{"formula": "bare Ru(0001) surface", "case": "ordered monolayer of the amine C12H27N (R-NH2 → RNH2*, R = dodecyl), 3.97 molecules per nm², 1 per cell", "xc": "r2SCAN+rVV10 on rev-vdW-DF2 geometries", "remark": "this kind of calculation missed its lab check; such changes were mostly too negative", "coating-induced work function change [eV]": -2.73}
{"formula": "vacant N site near the junction of Si₄O₅N₂ with the (001) surface of Si", "case": "0.6 Å into the Si from interface 1, at a site bonded to 3 Si", "xc": "HSE06 hybrid DFT", "remark": "one site in one model; the carrier is trapped on other atoms nearby; this method missed its lab check", "a_iso (29Si, atom with the most spin, q = 0) [MHz]": -214.9}
{"formula": "5-coordinated surface site of ScF₃ (100)", "case": "reaction Sc* + 3 F* + HCOOH(g) → Sc vacancy + ScF2(HCOO)(g) + HF(g) at a top Sc atom (originally bonded to 5 F), 1.62 nm² cell", "xc": "r2SCAN+rVV10", "remark": "this method missed its lab check on which materials etch; the vacancy's form may be peculiar to r2SCAN+rVV10", "overall energy of reaction per atom etched [eV]": 5.03}
{"formula": "gas-phase ion-pair formation e⁻ + Ta(OMe) → Ta⁺ + OCH3⁻ + e⁻", "xc": "PBE0-D3(BJ)//ωB97X-D3(BJ)", "remark": "not checked against measurements; an atom's spin-orbit lowering may be too small", "thermochemical threshold E_th(0 K) [eV]": 10.28}
{"formula": "RhHCl₂* → RhCl₂* + H* on Al/Rh-terminated RhAl(110)", "xc": "harmonic transition-state theory on rev-vdW-DF2", "remark": "this method missed its lab check on barriers", "log10 of the forward rate coefficient in s⁻¹ at 200 °C": 10.6, "log10 of the forward rate coefficient in s⁻¹ at 300 °C": 11.0, "log10 of the forward rate coefficient in s⁻¹ at 400 °C": 11.3, "log10 of the reverse reaction rate per site in s⁻¹ at unit coverages and 300 °C": 8.4}
{"formula": "GaN (wurtzite), Mg content 33.3% and Ta content 16.7% of cation sites", "case": "stress-free, one quasi-random Ga24Mg16Ta8N48 cell, single domain", "xc": "r2SCAN meta-GGA", "remark": "not checked against measurements", "e33 [C m⁻²]": 1.62, "e31 [C m⁻²]": -0.39, "e15 [C m⁻²]": -0.18, "effective thin-film piezoelectric coefficient e31,f [C m⁻²]": -1.16}
{"formula": "the aqueous oxidation of the Si-Si bond of SiH2-SiH2 in the ring SiH2(SiH2)3 (a cluster model of amorphous silicon) by HO2⁻", "case": "3 further explicit waters, etchant at 1 mol/L, multistep oxidation", "xc": "PBE0-D3(BJ)/SMD//B3LYP-D4", "remark": "this method missed its lab check", "G(reactant complex) − G(separated reactants) at 25 °C [kJ/mol]": 22.7, "ΔG of TS1 for Si-O bond formation at 25 °C with respect to the separate reactants [kJ/mol]": 27.7, "Gibbs energy at 25 °C of intermediate 1 (bond not yet cleaved) with respect to the infinitely separated reactants [kJ/mol]": 4.0, "Gibbs energy change from the separated reactants to transition state 2 (Si–Si bond scission) at 25 °C [kJ/mol]": 19.2, "G_IM2 − ΣG(isolated reactants) at 25 °C (bond-cleaved intermediate with the vacated site unoccupied) [kJ/mol]": -4.9, "Gibbs energy of the third transition state relative to the separated reactants (Si-O forms and O-O breaks, 25 °C) [kJ/mol]": 28.7}
{"formula": "diamond (carbon)", "case": "K_C, charge +1, 2 unpaired electrons, no free-carrier scattering", "xc": "HSE06 (partly with r2SCAN force constants) + T-matrix and Boltzmann transport", "remark": "the same calculation in r2SCAN missed its lab check on dopants that give free carriers; leaves out scattering by the defect's spin or reorientation; from a small supercell, whose images affect the defect strongly; rough, as it relaxed to another structure than r2SCAN's; that move may be an artifact of one k-point", "defect density required to reduce the lattice thermal conductivity by 10% at room temperature [per cm³]": 1.4e+18, "defect density required to reduce the lattice thermal conductivity by 50% at room temperature [per cm³]": 2e+19}
{"formula": "Pt5 cluster on Mo(110)", "case": "lowest flat-lying form", "xc": "r2SCAN+rVV10", "minimum Pt–Pt distance within the cluster [Å]": 2.70, "distance to the nearest surface Mo atom [Å]": 2.51, "cluster charge by Bader (QTAIM) partitioning [e]": -3.56, "net Hirshfeld spin moment of the cluster [Bohr magnetons]": 0.0, "E_adh, frozen free-cluster reference (positive = bound) [eV]": 25.34}
{"formula": "bare TiN(100) surface", "case": "F atom (in C5H2F5O2; bonded to C, and to Ti of the surface) of reacted hexafluoroacetylacetone (enol) (split into C5H2F5O2 (on Ti) and F (on Ti)), coverage 0.86 per nm²", "xc": "r2SCAN+rVV10", "remark": "other products may be lower", "d_F-C [Å]": 1.41, "adsorbate–surface F–Ti bond length [Å]": 2.38, "perpendicular height above the outermost heavy atom of the adsorbate-free substrate [Å]": 2.2}
{"formula": "β-Si₃N₄(0001), surface coverage 6.0 NH₂ nm⁻² and 6.0 NH nm⁻²", "case": "reaction N-SiH2(NEt2)* + H → N-SiH2* + HNEt2 (ligand's removal by a hydrogen atom; following N-H* + SiH2(NEt2)2 → N-SiH2(NEt2)* + HNEt2; the grafted Si is bonded to one NH of the surface), 1.50 nm² cell", "xc": "HSE06-D3(BJ)//r2SCAN+rVV10", "remark": "not checked against measurements", "binding energy before reaction (negative if bound) [eV]": 0.00, "reaction energy from separated reactants to separated products [eV]": -0.07}
{"formula": "dissociation of adsorbed CH₃C(CH₂)(CH₃)NH₂ into adsorbed CH₃C(CH₂)₂NH₂ and H on Mo/N-terminated β-Mo₂N(001)", "xc": "harmonic transition-state theory on rev-vdW-DF2", "remark": "this method missed its lab check on barriers", "log10 of the forward rate coefficient in s⁻¹ at 200 °C": 7.8, "log10 of the forward rate coefficient in s⁻¹ at 300 °C": 8.6, "log10 of the forward rate coefficient in s⁻¹ at 400 °C": 9.2, "log10 of the reverse reaction rate per site in s⁻¹ at unit coverages and 300 °C": 4.2}
{"formula": "Cu", "sg": "Fm-3m", "case": "O migration by the interstitial mechanism, path: the lowest for long-range travel", "xc": "DFT (PBEsol)", "activation barrier for hopping [eV]": 0.59}
{"formula": "SiClN(C(CH₃)(NCH(CH₃)₂))(CH(CH₃)₂)* → iPr-amd* + SiCl* on the Co/Si-terminated CoSi₂(110) surface", "case": "iPr-amd: N,N'-diisopropylacetamidinate", "xc": "rev-vdW-DF2", "remark": "this method missed its lab check; no saddle, as the path falls straight to the products", "forward barrier on the proposed reaction coordinate, measured from the adsorbed reactant [eV]": 0.23}
{"formula": "self-trapped-hole peroxide state (q = +2) in amorphous InGaZnO₄", "case": "Fermi level at the conduction band minimum, against the perfect film", "xc": "r2SCAN meta-GGA", "remark": "a learned potential made the glass; not checked against measurements, and a related check on crystals missed", "standard deviation over sites at the top of the valence band of the formation energy (charge +2) [eV]": 0.35}
{"formula": "amorphous SiO₂ with 4.1 OH per 100 Å² of surface", "case": "reaction [C6H4N3]* + Ru(EtCp)2 → EtCp* + [C6H4N3]Ru(EtCp) (Ru(EtCp)2 = bis(ethylcyclopentadienyl)ruthenium) at a full inhibitor layer of benzotriazole (bound by benzotriazole + OH* → C6H4N3* + H2O; 2.1 per nm²), less one molecule per cell,, 1.45 nm² cell", "xc": "r2SCAN+rVV10", "remark": "not checked against measurements; from a constrained structure, not a true saddle; one patch of a glass that a learned potential made; the reference layer relaxed to a lower form; the slab has a lower form", "ΔE_TS (vs. separated reactants) [eV]": 1.74, "activation energy E_a referenced to the adsorbed state [eV]": 2.62}
{"formula": "Mo₃Si (trimolybdenum silicide)", "sg": "Pm-3n", "case": "stoichiometric crystal", "xc": "r2SCAN + transition-state theory with r2SCAN vibrations", "remark": "this method missed its lab check on diffusion in compounds; a lower path may exist", "activation energy for net-transport (non-tracer) diffusion of whole formula units at 300 °C [eV]": 5.44, "log10 of the mass-transport (not tracer) diffusion coefficient of whole formula units in cm²/s at 100 °C": -72.2, "log10 of the mass-transport (not tracer) diffusion coefficient of whole formula units in cm²/s at 300 °C": -46.5, "log10 of the mass-transport (not tracer) diffusion coefficient of whole formula units in cm²/s at 400 °C": -39.4, "pre-exponential term in the Arrhenius fit of the net-transport diffusivity of entire formula units (not a tracer diffusivity) [cm²/s]": 20, "activation volume for net-transport (non-tracer) diffusion of whole formula units [atomic volumes]": 0.97}
{"formula": "gaseous MgMe(OH)", "case": "name: hydroxo(methyl)magnesium", "xc": "B2GP-PLYP-D3(BJ)//ωB97X-D3(BJ)", "remark": "not checked against measurements", "vertical ionisation energy (VIE) [eV]": 9.70, "adiabatic ionization energy [eV]": 8.92, "AEA [eV]": 0.13, "negative-ion vertical detachment energy [eV]": 0.57}
{"formula": "bare NiAl(110) surface", "case": "Cl atom (bonded to Ta) of intact adsorbed TaCl5, coverage 1.08 per nm²", "xc": "r2SCAN ΔSCF on r2SCAN+rVV10 geometries", "remark": "its lab check passed, but had no case like this; a charge-transfer final state, so the main line may lie higher", "E_B(Cl 2p3/2) (E_F = 0, calibrated to one experimental line) [eV]": 197.65}
{"formula": "P42/mnm phase of SnO₂ containing 1.1×10²¹ zirconium atoms per cm³ in place of 4.17% of its tin atoms", "case": "periodic array of neutral dopants, at the undoped r2SCAN lattice, no spin-orbit coupling", "xc": "TASK on r2SCAN geometries", "remark": "not checked against measurements", "cell volume times rms matrix element of the dopant potential between conduction states separated by 0.65 Å⁻¹ and lying 1.50 eV from the band edge [eV Å³]": 67}
{"formula": "Ge(OH)₃-SGeH₃ in water", "case": "before any attack on the bond shown by the dash", "xc": "ωB97M-V/SMD//B3LYP-D4", "Ge–S(leaving group) Wiberg bond index": 0.97, "q_IAO(central Ge) [e]": 1.52, "net atomic charge of the leaving S from IAO population analysis [e]": -0.47, "HOMO energy [eV]": -9.666, "E_LUMO (possibly a diffuse state) [eV]": 0.459}
{"formula": "a 5-atom Cu cluster on Si(110), with one H on each top Si atom", "case": "lowest heaped or upright form", "xc": "r2SCAN+rVV10", "minimum Cu–Cu distance within the cluster [Å]": 2.29, "distance to the nearest surface H atom [Å]": 1.63, "net Hirshfeld spin moment of the cluster [Bohr magnetons]": 0.5, "E_adh, frozen free-cluster reference (positive = bound) [eV]": 2.79}
{"formula": "hexagonal lanthanum oxide", "case": "V_O, charge -2, spin 1, on the O site with 4 La at a mean 2.39 Å, about C3v symmetry, nucleus: La with 6 O at 2.37 to 2.85 Å, 3.75 Å from the atom with the most spin, mean of 3 alike", "xc": "HSE06 hybrid DFT", "integrated spin magnetization in the atom's Voronoi volume [electrons]": 0.175, "s-orbital spin population in the atom's PAW sphere [electrons]": 0.002, "local p-channel spin population (PAW-sphere projection) [electrons]": 0.008, "N_d↑ − N_d↓ in the atom's PAW sphere [electrons]": 0.056, "f-orbital spin population in the atom's PAW sphere [electrons]": 0.012}
{"formula": "amorphous SiOCN with 11% H (modelled as Si40O40N18C10H14)", "case": "reaction Si-O + H2O → Si-OH + H-O of one molecule with one Si-O bond, at one 1.62 Å bond picked as typical, with the attacked Si bonded to 3 O and 1 N, and the leaving O to 2 Si at an angle of 120° to the bond", "xc": "r2SCAN+rVV10", "remark": "the glass is a bond-switching model", "ZPE(pre-reaction complex) − ZPE(free molecule) − ZPE(empty glass) [eV]": 0.09}
{"formula": "GaZr₂", "sg": "I4/mcm", "case": "r2SCAN structure", "xc": "HSE06 + Boltzmann transport with a constant mean free path", "remark": "the same calculation in r2SCAN missed its lab check", "ordinary Hall coefficient for B ∥ a and ω_cτ ≪ 1 at 295 K (R_H < 0 for electrons) [×10⁻¹⁰ m³/C]": 0.557, "295 K low-field ordinary Hall coefficient (B along c, electrons negative, holes positive) [×10⁻¹⁰ m³/C]": 4.41, "direction-averaged ordinary low-field Hall coefficient R_H at 295 K (negative for electrons) [×10⁻¹⁰ m³/C]": 1.84}
{"formula": "Ge(110) surface with all other surface sites capped by H", "case": "reaction Br* + H* → HBr(g) (recombinative desorption) at two bonded surface atoms (Ge-Br and Ge-H), 1.36 nm² cell", "xc": "HSE06-D3(BJ)//r2SCAN+rVV10 with a ωB97M-V cluster correction", "remark": "not checked against measurements", "energy of reaction to the separated products [eV]": 2.38, "reaction energy, final state = products on the surface before desorption [eV]": 2.00, "desorption energy of the volatile product [eV]": 0.39}
{"formula": "dissociation of adsorbed BCl₂ into adsorbed BCl and Cl on Co(0001)", "xc": "harmonic transition-state theory on rev-vdW-DF2", "remark": "this method missed its lab check on barriers; the saddle has no imaginary mode on a rigid slab; the saddle is mainly another motion than the bond's breaking", "log10 of the forward rate coefficient in s⁻¹ at 200 °C": 12.1, "log10 of the forward rate coefficient in s⁻¹ at 300 °C": 12.2, "log10 of the forward rate coefficient in s⁻¹ at 400 °C": 12.2, "log10 of the reverse reaction rate per site in s⁻¹ at unit coverages and 300 °C": 4.0}
{"formula": "interstitial H at the (211) twin boundary in C11b WSi2", "case": "one solute atom per 0.85 nm²", "xc": "r2SCAN meta-GGA", "remark": "not checked against measurements", "ΔW_sep per solute atom (Rice-Wang), as-cleaved solute site, negative for embrittlement [eV]": -1.14, "change in the Griffith work of interfacial separation due to the solute (solute left at the site where cleavage finds it) [J/m^2]": -0.21, "free-surface segregation energy from an interstitial site in bulk WSi₂ (negative if bound), solute left where the cleavage finds it [eV]": -1.95}
{"formula": "amorphous indium gallium zinc oxide with an atomic ratio of In:Ga:Zn = 10:1:1", "case": "O atom (bonded to 3 In; 3.33 Å from the defect) at an O vacancy holding one H (charge +1; as H on metal; the missing O was bonded to 3 In; nearest metals In at 1.8 Å, In at 2.2 Å, In at 2.3 Å, In at 3.2 Å and In at 3.6 Å)", "xc": "r2SCAN meta-GGA", "remark": "such values missed their lab check; a learned potential made the glass", "NQCC C_Q for ¹⁷O [MHz]": 4.68, "asymmetry parameter η of the electric field gradient tensor": 0.22}
{"formula": "the gas-phase dissociative ionization e⁻ + Mo(NtBu)2F2 → Mo(NtBu)F2⁺ + NtBu + 2 e⁻", "xc": "B2GP-PLYP-D3(BJ)//ωB97X-D3(BJ)", "remark": "not checked against measurements; the double hybrid and the other functionals disagree; spin-contaminated", "thermochemical threshold E_th(0 K) [eV]": 12.95}
{"formula": "near-interface oxygen vacancy in a-HfO₂/a-InGa₃Zn₂O₈", "case": "6.3 Å into the amorphous InGa3Zn2O8 from interface 2, at a site bonded to 3 Ga + 1 Zn", "xc": "HSE06 hybrid DFT", "remark": "one site in one model", "net magnetic moment (spin only) in charge state +2 [Bohr magnetons]": 0.00, "closest Ga···Zn approach across the vacancy at charge state +2 [Å]": 3.01}
{"formula": "amorphous indium gallium zinc oxide with an atomic ratio of In:Ga:Zn = 5:1:6", "case": "Zn atom (bonded to 4 O; 3.57 Å from the defect) at an O vacancy holding one H (charge +1; as H on metal; the missing O was bonded to 1 In, 1 Ga and 2 Zn; nearest metals Ga at 1.8 Å, Zn at 2.0 Å, In at 2.1 Å, Zn at 2.7 Å and Zn at 3.0 Å)", "xc": "HSE06 on r2SCAN geometries", "remark": "such values missed their lab check; a learned potential made the glass", "⁶⁷Zn NMR quadrupolar coupling parameter C_Q [MHz]": 8.4}